[r2SCAN+rVV10] Na3Si2B6 in P-3m1, No. 164: calculated band gap = 1.2 eV
[HSE06] InPaO4 in I41/a, No. 88: calculated band gap = 4.6 eV
[HSE06] PbDyCuSe3 in Pnma, No. 62 (remark: 4f levels left out): calculated band gap = 2.1 eV
[r2SCAN] CuAl in P2/m, No. 10: calculated band gap = 0.0 eV; vs measured: CuAl (C2/m): band gap 0 eV (metallic, no gap)
[r2SCAN] BaCu4Ag in Cmmm, No. 65: calculated band gap = 0.0 eV
[HSE06] zinc(II) sulfide (ZnS) in R3m, No. 160: calculated band gap = 3.4 eV; vs measured: ZnS (phase not stated): band gap 3.68 eV (300 K, direct)
[r2SCAN] monoclinic nickel diphosphide: calculated band gap = 0.5 eV; vs measured: band gap 0.5 eV (monoclinic, polycrystal, thermal gap extrapolated to 0 K, resistivity vs temperature)
[HSE06] PtHf7V8W4O48 in P1, No. 1: calculated band gap = 3.7 eV
[G0W0 with spin-orbit coupling] Ca3GeSe2S2 in Cmc21: calculated band gap = 1.9 eV
[r2SCAN] Be2TeSe in I-42d, No. 122: calculated band gap = 2.6 eV
[HSE06] La31InO32Se8S16 in Cmm2: calculated band gap = 3.0 eV
[HSE06] LiAlSnSiN4 in Pc, No. 7: calculated band gap = 3.9 eV
[HSE06] LiMgTiSbO6 in R3, No. 146: calculated band gap = 4.9 eV
[DD-r2SCANH] Al3O4(OH) in C2, No. 5: calculated band gap = 9.9 eV
[HSE06] MnTiF8 in C2/m, No. 12: calculated band gap = 3.7 eV
[r2SCAN] Mg4TiN4 in Cmcm, No. 63: calculated band gap = 2.5 eV
[r2SCAN+U] CuMg11Ni12O24 in Cm, No. 8: calculated band gap = 0.7 eV
[HSE06] Rb2Cd2BrCl5 in Pmc21, No. 26: calculated band gap = 3.4 eV
[HSE06] Cu3Sc2GaO6 in P63/mcm, No. 193: calculated band gap = 3.5 eV
[r2SCAN] CsCu5AuP2 in P4/mmm, No. 123: calculated band gap = 0.0 eV
[HSE06] LiMg14InSeS15 in Amm2: calculated band gap = 2.8 eV
[HSE06] K2Zn2PdO4 in P42/m, No. 84: calculated band gap = 1.4 eV
[B3LYP] Ba15PbThSn15O48 in P1, No. 1: calculated band gap = 1.7 eV
[HSE06] MgV2O6·2H2O in C2/m: calculated band gap = 4.4 eV